| Formula | Symmetry | Case | Theory | γ<sub>surf</sub> [J m⁻²] |
|---|---|---|---|---|
| Rb<sub>2</sub>Sc<sub>6</sub>S<sub>9</sub> | P-31m, #162 | (0001) facet | r²SCAN | 0.19 |